When vacancy-compensated Al-doped Pca2₁ HfO$_2$, Al on 6.25% of cation sites and vacancies on 1.56% of O sites ((111) film at -2% biaxial strain, one quasi-random Hf30Al2O63 cell, single domain, axis 1 the long one and 3 along the polarization as counted from fluorite) is calculated with DFT-LDA (remark: not checked against measurements; the polar phase is strongly distorted), the elastic stiffness coefficient c44 (Voigt notation) is 0.0 GPa, the elastic stiffness coefficient c55 (Voigt notation) is 49 GPa and the elastic stiffness coefficient c66 (Voigt notation) is 68 GPa. When polar orthorhombic (Pca21) ZrO$_2$ with Ge on 6.25% of the cation sites ((001) film at -2% biaxial strain, one quasi-random Zr30Ge2O64 cell, single domain, axis 1 the long one and 3 along the polarization as counted from fluorite) is calculated with DFT-LDA (remark: not checked against measurements), the elastic stiffness coefficient c44 (Voigt notation) is 84 GPa, the elastic stiffness coefficient c55 (Voigt notation) is 88 GPa and the elastic stiffness coefficient c66 (Voigt notation) is 134 GPa. We ran r2SCAN+rVV10 on Al–Y co-doped polar o-phase ZrO$_2$ (Pca2_1) with Al on 3.12% and Y on 3.12% of cation sites, compensated by vacancies on 1.56% of O sites (stress-free, one quasi-random Zr30AlYO63 cell, single domain, axis 1 the long one and 3 along the polarization as counted from fluorite) (remark: not checked against measurements) and found that its elastic stiffness coefficient c44 (Voigt notation) is 78 GPa, its elastic stiffness coefficient c55 (Voigt notation) is 73 GPa and its elastic stiffness coefficient c66 (Voigt notation) is 109 GPa. When polar o-HfO$_2$ co-doped on the cation sublattice with Sc (12.5%) and Ta (12.5%) (stress-free, one quasi-random Hf24Sc4Ta4O64 cell, single domain, axis 1 the long one and 3 along the polarization as counted from fluorite) is calculated with DFT (r2SCAN) (remark: not checked against measurements), the elastic stiffness coefficient c44 (Voigt notation) is 93 GPa, the elastic stiffness coefficient c55 (Voigt notation) is 88 GPa and the elastic stiffness coefficient c66 (Voigt notation) is 131 GPa. When polar orthorhombic (Pca21) HfO$_2$ with Ti on 6.25% of the cation sites ((001) film at -1% biaxial strain, one quasi-random Hf30Ti2O64 cell, single domain, axis 1 the long one and 3 along the polarization as counted from fluorite) is calculated with DFT-LDA (remark: not checked against measurements), the elastic stiffness coefficient c44 (Voigt notation) is 96 GPa, the elastic stiffness coefficient c55 (Voigt notation) is 104 GPa and the elastic stiffness coefficient c66 (Voigt notation) is 152 GPa. We ran DFT-LDA on vacancy-compensated Ca-doped Pca2₁ Hf$_{0.5}$Zr$_{0.5}$O$_2$, Ca on 6.25% of cation sites and vacancies on 3.12% of O sites ((001) film at -2% biaxial strain, one quasi-random Hf15Zr15Ca2O62 cell, single domain, axis 1 the long one and 3 along the polarization as counted from fluorite) (remark: not checked against measurements) and found that its elastic stiffness coefficient c44 (Voigt notation) is 81 GPa, its elastic stiffness coefficient c55 (Voigt notation) is 79 GPa and its elastic stiffness coefficient c66 (Voigt notation) is 116 GPa. When vacancy-compensated Sr-doped Pca2₁ ZrO$_2$ (Sr on 6.25% of cation sites, vacancies on 3.12% of O sites) with the dopants filling adjacent cation planes normal to b in turn (stress-free, Zr30Sr2O62 cell, single domain, axis 1 the long one and 3 along the polarization as counted from fluorite) is calculated with DFT-LDA (remark: not checked against measurements), the elastic stiffness coefficient c44 (Voigt notation) is 81 GPa, the elastic stiffness coefficient c55 (Voigt notation) is 73 GPa and the elastic stiffness coefficient c66 (Voigt notation) is 103 GPa. We ran DFT (r2SCAN) on Al–Sc co-doped polar o-phase ZrO$_2$ (Pca2_1) with Al on 6.25% and Sc on 6.25% of cation sites, compensated by vacancies on 3.12% of O sites (stress-free, one quasi-random Zr28Al2Sc2O62 cell, single domain, axis 1 the long one and 3 along the polarization as counted from fluorite) (remark: not checked against measurements; the polar phase is strongly distorted; a more distorted form of the stress-free polar phase is lower) and found that its elastic stiffness coefficient c44 (Voigt notation) is 68 GPa, its elastic stiffness coefficient c55 (Voigt notation) is 45 GPa and its elastic stiffness coefficient c66 (Voigt notation) is 85 GPa. When orthorhombic Pca2₁ ZrO$_2$ (stress-free, single domain, axis 1 the long one and 3 along the polarization as counted from fluorite) is calculated with DFT (PBEsol) (remark: not checked against measurements), the elastic stiffness coefficient c44 (Voigt notation) is 82 GPa, the elastic stiffness coefficient c55 (Voigt notation) is 85 GPa and the elastic stiffness coefficient c66 (Voigt notation) is 121 GPa. We ran DFT-LDA on vacancy-compensated Ga-doped Pca2₁ Hf$_{0.5}$Zr$_{0.5}$O$_2$, Ga on 6.25% of cation sites and vacancies on 1.56% of O sites ((111) film at +2% biaxial strain, one quasi-random Hf15Zr15Ga2O63 cell, single domain, axis 1 the long one and 3 along the polarization as counted from fluorite) (remark: not checked against measurements) and found that its elastic stiffness coefficient c44 (Voigt notation) is 73 GPa, its elastic stiffness coefficient c55 (Voigt notation) is 58 GPa and its elastic stiffness coefficient c66 (Voigt notation) is 103 GPa. We ran r2SCAN+rVV10 on polar orthorhombic (Pca21) ZrO$_2$ with Ti on 6.25% of the cation sites ((001) film at +2% biaxial strain, one quasi-random Zr30Ti2O64 cell, single domain, axis 1 the long one and 3 along the polarization as counted from fluorite) (remark: not checked against measurements) and found that its elastic stiffness coefficient c44 (Voigt notation) is 78 GPa, its elastic stiffness coefficient c55 (Voigt notation) is 55 GPa and its elastic stiffness coefficient c66 (Voigt notation) is 91 GPa. When polar orthorhombic (Pca21) ZrO$_2$ with Ce on 12.5% of the cation sites ((001) film at -2% biaxial strain, one quasi-random Zr28Ce4O64 cell, single domain, axis 1 the long one and 3 along the polarization as counted from fluorite) is calculated with r2SCAN+rVV10 (remark: not checked against measurements), the elastic stiffness coefficient c44 (Voigt notation) is 85 GPa, the elastic stiffness coefficient c55 (Voigt notation) is 88 GPa and the elastic stiffness coefficient c66 (Voigt notation) is 128 GPa. When polar orthorhombic (Pca21) ZrO$_2$ with Ce on 6.25% of the cation sites ((001) film at 0% biaxial strain, one quasi-random Zr30Ce2O64 cell, single domain, axis 1 the long one and 3 along the polarization as counted from fluorite) is calculated with DFT-LDA (remark: not checked against measurements), the elastic stiffness coefficient c44 (Voigt notation) is 84 GPa, the elastic stiffness coefficient c55 (Voigt notation) is 87 GPa and the elastic stiffness coefficient c66 (Voigt notation) is 123 GPa. We ran DFT (PBEsol) on polar orthorhombic (Pca21) HfO2 with Ce on 3.12% of the cation sites (stress-free, one quasi-random Hf31CeO64 cell, single domain, axis 1 the long one and 3 along the polarization as counted from fluorite) (remark: not checked against measurements) and found that its elastic stiffness coefficient c44 (Voigt notation) is 90 GPa, its elastic stiffness coefficient c55 (Voigt notation) is 90 GPa and its elastic stiffness coefficient c66 (Voigt notation) is 130 GPa. We ran DFT (r2SCAN) on vacancy-compensated Er-doped Pca2₁ Hf$_{0.5}$Zr$_{0.5}$O$_2$, Er on 6.25% of cation sites and vacancies on 1.56% of O sites ((111) film at 0% biaxial strain, one quasi-random Hf15Zr15Er2O63 cell, single domain, axis 1 the long one and 3 along the polarization as counted from fluorite) (remark: not checked against measurements) and found that its elastic stiffness coefficient c44 (Voigt notation) is 85 GPa, its elastic stiffness coefficient c55 (Voigt notation) is 77 GPa and its elastic stiffness coefficient c66 (Voigt notation) is 114 GPa. We ran DFT-LDA on Al–Ge co-doped polar o-phase ZrO$_2$ (Pca2_1) with Al on 12.5% and Ge on 6.25% of cation sites, compensated by vacancies on 3.12% of O sites (stress-free, one quasi-random Zr26Al4Ge2O62 cell, single domain, axis 1 the long one and 3 along the polarization as counted from fluorite) (remark: not checked against measurements; the polar phase is strongly distorted) and found that its elastic stiffness coefficient c44 (Voigt notation) is 46 GPa, its elastic stiffness coefficient c55 (Voigt notation) is 30 GPa and its elastic stiffness coefficient c66 (Voigt notation) is 83 GPa. We ran r2SCAN+rVV10 on polar orthorhombic (Pca21) ZrO2 with Sn on 18.8% of the cation sites (stress-free, one quasi-random Zr26Sn6O64 cell, single domain, axis 1 the long one and 3 along the polarization as counted from fluorite) (remark: not checked against measurements) and found that its elastic stiffness coefficient c44 (Voigt notation) is 83 GPa, its elastic stiffness coefficient c55 (Voigt notation) is 62 GPa and its elastic stiffness coefficient c66 (Voigt notation) is 111 GPa. When vacancy-compensated Nd-doped Pca2₁ HfO$_2$, Nd on 6.25% of cation sites and vacancies on 1.56% of O sites ((111) film at -2% biaxial strain, one quasi-random Hf30Nd2O63 cell, single domain, axis 1 the long one and 3 along the polarization as counted from fluorite) is calculated with DFT-LDA (remark: not checked against measurements), the elastic stiffness coefficient c44 (Voigt notation) is 88 GPa, the elastic stiffness coefficient c55 (Voigt notation) is 86 GPa and the elastic stiffness coefficient c66 (Voigt notation) is 124 GPa. We ran DFT (r2SCAN) on vacancy-compensated Be-doped Pca2₁ HfO$_2$, Be on 3.12% of cation sites and vacancies on 1.56% of O sites ((001) film at 0% biaxial strain, one quasi-random Hf31BeO63 cell, single domain, axis 1 the long one and 3 along the polarization as counted from fluorite) (remark: not checked against measurements) and found that its elastic stiffness coefficient c44 (Voigt notation) is 91 GPa, its elastic stiffness coefficient c55 (Voigt notation) is 81 GPa and its elastic stiffness coefficient c66 (Voigt notation) is 124 GPa. We ran DFT (PBEsol) on vacancy-compensated Y-doped Pca2₁ HfO$_2$, Y on 12.5% of cation sites and vacancies on 3.12% of O sites ((111) film at 0% biaxial strain, one quasi-random Hf28Y4O62 cell, single domain, axis 1 the long one and 3 along the polarization as counted from fluorite) (remark: not checked against measurements) and found that its elastic stiffness coefficient c44 (Voigt notation) is 73 GPa, its elastic stiffness coefficient c55 (Voigt notation) is 54 GPa and its elastic stiffness coefficient c66 (Voigt notation) is 99 GPa. When polar orthorhombic (Pca21) Hf$_{0.5}$Zr$_{0.5}$O$_2$ with Ge on 6.25% of the cation sites ((001) film at -3% biaxial strain, one quasi-random Hf15Zr15Ge2O64 cell, single domain, axis 1 the long one and 3 along the polarization as counted from fluorite) is calculated with DFT (r2SCAN) (remark: not checked against measurements), the elastic stiffness coefficient c44 (Voigt notation) is 97 GPa, the elastic stiffness coefficient c55 (Voigt notation) is 99 GPa and the elastic stiffness coefficient c66 (Voigt notation) is 143 GPa. We ran DFT (PBEsol) on La–Al co-doped polar o-phase HfO$_2$ (Pca2_1) with La on 3.12% and Al on 3.12% of cation sites, compensated by vacancies on 1.56% of O sites (stress-free, one quasi-random Hf30LaAlO63 cell, single domain, axis 1 the long one and 3 along the polarization as counted from fluorite) (remark: not checked against measurements) and found that its elastic stiffness coefficient c44 (Voigt notation) is 87 GPa, its elastic stiffness coefficient c55 (Voigt notation) is 84 GPa and its elastic stiffness coefficient c66 (Voigt notation) is 119 GPa. When polar o-HfO$_2$ co-doped on the cation sublattice with La (6.25%) and Ta (6.25%) ((001) film at 0% biaxial strain, one quasi-random Hf28La2Ta2O64 cell, single domain, axis 1 the long one and 3 along the polarization as counted from fluorite) is calculated with r2SCAN+rVV10 (remark: not checked against measurements), the elastic stiffness coefficient c44 (Voigt notation) is 93 GPa, the elastic stiffness coefficient c55 (Voigt notation) is 89 GPa and the elastic stiffness coefficient c66 (Voigt notation) is 129 GPa. When vacancy-compensated Cr-doped Pca2₁ Hf$_{0.5}$Zr$_{0.5}$O$_2$, Cr on 18.8% of cation sites and vacancies on 4.69% of O sites (stress-free, one quasi-random Hf13Zr13Cr6O61 cell, single domain, axis 1 the long one and 3 along the polarization as counted from fluorite) is calculated with DFT (PBEsol) (remark: not checked against measurements), the elastic stiffness coefficient c44 (Voigt notation) is 73 GPa, the elastic stiffness coefficient c55 (Voigt notation) is 49 GPa and the elastic stiffness coefficient c66 (Voigt notation) is 83 GPa.